Task: estimate the hybrid DFT (HSE06) result for neutral V(Sr) in SrMg2ScAu4 [No. 166] (32-site supercell).
Answer: D(E) averaged from about 0.4 eV below to about 0.4 eV above EF 0.436 states/eV per atom

Task: estimate the PET-OMat-S (machine-learned potential) result for Au3In2Sb [Cmcm].
Answer: arithmetic mean of the Voigt and Reuss shear moduli 10.71 GPa, Young's modulus (Voigt–Reuss–Hill average) 30.42 GPa, Hill-averaged Poisson ratio 0.421, longitudinal wave speed cL in a polycrystal 2.662 km/s, vt (polycrystal) 0.985 km/s and θD^el 116.0 K

Q: What does DFT (PBEsol) give for RhAu8(110) surface [No. 139] (film thickness 12.1 Å)?
A: The D(E) averaged from about 0.2 eV below to about 0.2 eV above EF is 0.519 states/eV per atom.

Q: What does PET-MAD-S 1.6 (machine-learned potential) give for Sc6Ga2N [No. 225]?
A: The arithmetic mean of the Voigt and Reuss shear moduli is 41.91 GPa, the Young's modulus (Voigt–Reuss–Hill average) is 108.2 GPa, the second-order elastic constant C11 is 125.2 GPa, the second-order elastic constant C12 is 66.40 GPa, the second-order elastic constant C44 is 53.16 GPa and the Hill-averaged Poisson ratio is 0.290.

Q: What does SOGGA give for a neutral Zn vacancy in YCo2Zn [R3m] (32-atom cell, from the pure elements) (remark: doubtful: it includes the strain energy of another functional's geometry)?
A: The E_form is 1.72 eV.

Task: estimate the DFT (r2SCAN) result for Pd5Al2 [No. 15].
Answer: cell volume per atom 14.6 Å³ per atom

Task: estimate the DFT (r2SCAN) result for Co2AlSi [No. 225].
Answer: cell volume per atom 10.8 Å³ per atom

Q: What does v2-sregTM give for Si(Ga) in θ-CuGa2 (12.5% Si-doped)?
A: The D(E) averaged from about 0.4 eV below to about 0.4 eV above EF is 0.271 states/eV per atom.

Q: What does DFT (PBEsol) give for SrSn4(110) surface [No. 63] (film thickness 13.7 Å)?
A: The work function φ is 3.38 eV.

Task: estimate the rVV10 result for Li4H16AsP3C4O12 [No. 1] (remark: doubtful: the cell isn't fully relaxed).
Answer: mh* (harmonic average over directions) 6.667 m0 and formation energy referenced to the P21/c phases of LiH4PCO3 and LiH4AsCO3 0.658 meV/atom

Q: What does DFT (r2SCAN) give for BaRhIrSn2(100) surface [No. 129] (film thickness 6.9 Å)?
A: The D(E) averaged from about 0.2 eV below to about 0.2 eV above EF is 0.571 states/eV per atom.

Task: estimate the BEEF-vdW result for neutral Sr(i) in Sr3Au4Al2 [No. 12] (27-site supercell).
Answer: D(E) averaged from about 0.4 eV below to about 0.4 eV above EF 0.534 states/eV per atom

Task: estimate the DFT (LDA) result for TiNb2Mo [No. 216] (remark: without LO-TO splitting).
Answer: highest Γ-point phonon frequency 246 1/cm

Q: What does DFT (PBEsol) give for neutral Ni(Bi) in GdNiBi [No. 216] (24-site supercell)?
A: The mean radial shift ⟨Δr⟩ of the defect's first neighbours (negative if inward) is 0.034 angstrom and the maximum host-atom displacement is 0.101 angstrom.

Q: What does HISS give for ScTi7In2C4P2 [Cm] (close pair) (remark: doubtful: it includes the strain energy of another functional's geometry)?
A: The pair binding energy (negative = bound) is 0.229 eV.

Task: estimate the hybrid DFT (HSE06) result for La4AlIn3Se8 [Cm].
Answer: mean nearest-neighbour distance of In 2.647 angstrom and mean nearest-neighbour distance of Al 2.489 angstrom

Q: What does DFT (PBEsol) give for NiSbTe [No. 198]?
A: The D(E) averaged from about 0.4 eV below to about 0.4 eV above EF is 0.485 states/eV per atom, the arithmetic mean of the Voigt and Reuss shear moduli is 52.15 GPa, the Young's modulus (Voigt–Reuss–Hill average) is 132.5 GPa, the second-order elastic constant C11 is 183.0 GPa, the second-order elastic constant C12 is 53.04 GPa and the second-order elastic constant C44 is 45.00 GPa.

Q: What does DFT (r2SCAN) give for Ti3Ge(001) surface [No. 63] (film thickness 9.1 Å)?
A: The work function φ is 4.21 eV.

Q: What does hybrid DFT (HSE06) give for ordered CaGa1.5Al0.5(010) surface [No. 8] (film thickness 9.0 Å)?
A: The computed bandgap is 0.00 eV.

Q: What does DFT (r2SCAN) give for Co2Ru4Ge2Si [Amm2] (remark: doubtful: the cell and its end members may not have kept one structure)?
A: The formation energy referenced to the P-62m phases of Ru6Ge2Si and Co6Ge2Si is -58.19 meV/atom.

Q: What does DFT (r2SCAN) give for Nb substituting for V (14-fold site) in V8W [I4/mmm] (1 in 24)?
A: The a-axis lattice constant is 9.049 angstrom, the c-axis length is 3.017 angstrom, the average distance from the dopant site to its 14 nearest neighbors is 2.830 angstrom and the change in average atomic volume is 1.305 %.

Q: What does DFT (r2SCAN) give for In5AlAs6(10-10) surface [No. 157] (film thickness 19.1 Å)?
A: The surface energy is 0.53 J m-2.

Task: estimate the hybrid DFT (HSE06) result for a neutral Ag-on-Cs antisite in Cs2LuAgCl6 [Fm-3m] (40-atom cell).
Answer: computed widest DOS gap near the Fermi level EF 4.809 eV and computed E_LUMO − E_HOMO 4.809 eV

Q: What does DFT (PBEsol) give for Sc(Fe) in FeCo2Ga [No. 225] (1 in every 8 substituted)?
A: The D(E) averaged from about 0.4 eV below to about 0.4 eV above EF is 0.478 states/eV per atom, the spin polarisation of the electronic states near the Fermi level is 2.36 %, the total spin magnetic moment of the cell is 35.14 Bohr magnetons and the largest local magnetic moment (spin contribution) is 2.797 Bohr magnetons.